First-principles data

With r²SCAN, we obtain for Al3Ge5Si2As2 (space group P3m1) an energy of formation of -0.2 eV/atom. Calculations on Re3BeAlSi4 (space group I4mm) with HSE06 yield a volume of 13 Å³/atom. Calculations on rubidium tetraperoxoniobate (space group I-42m) with r2SCAN, of the electrons alone, at long wavelengths yield a refractive index of 1.634 and a birefringence of 0.001. Calculations on AgAlTe2 (space group P-4m2) with r2SCAN+rVV10 yield a density of 5.36 g/cm³, an energy above competing phases of 30 meV/atom and a cohesive energy of 3.35 eV/atom. With r²SCAN, we obtain for thallium hexafluorogermanate (space group Fm-3m) a static permittivity of 14. Calculations on Mg2MoTe2Cl4 (space group P3m1) with r2SCAN+rVV10 yield a net moment of 0.0 μB/atom. Calculations on Ba5In3Ga2Bi (space group P-6m2) with r²SCAN yield an energy of formation of -0.7 eV/atom. With r²SCAN, we obtain for LaSnSbO6 (space group P312) a hole mass in the heaviest direction of 4.98 mₑ, a holes' distance to the next band at their edge of 0.41 eV, an electrons' least distance to the next band, among the states near their edge of 1.44 eV and a holes' least distance to the next band, among the states near their edge of 0.04 eV. Calculations on polar Dion–Jacobson phase CsNdNb2O7 with r²SCAN (remark: 4f moments left out) yield a net moment of 0.0 μB/atom. Calculations on CeRhPN (space group P4/nmm) with r²SCAN yield a density of 7.31 g/cm³, an energy above competing phases of -2 meV/atom, a cohesive energy of 5.76 eV/atom and a states at Fermi level of 0.57 per eV per atom. With r²SCAN, we obtain for Ni3PbBiSe2 (space group R-3m) a volume of 19 Å³/atom. Calculations on Y4NiCu3Si4 (space group Pmm2) with r²SCAN yield a volume of 19 Å³/atom.